Calculated properties

PNH5Cl [Pmn21, no. 31]
functional: HSE06
calculated bandgap: 5.50 eV